Computed values

Task: estimate the r2SCAN+rVV10 result for La6GeSi2Br3 (C2/m).
Answer: electrons per atom (filled shells, La 5d) 2.1, band centre from the Fermi level (filled shells, La 5d) -2.20 eV, electrons per atom (filled shells, La 4f) 0.1, band centre from the Fermi level (filled shells, La 4f) -1.82 eV, electrons per atom (filled shells, Ge 4s) 1.3 and band centre from the Fermi level (filled shells, Ge 4s) -7.75 eV

Task: estimate the r2SCAN result for Rb2CaZnF6 (Fm-3m).
Answer: nearest neighbours (Zn–F) 2.04 Å, nearest neighbours (Ca–F) 2.23 Å and nearest neighbours (Rb–F) 3.02 Å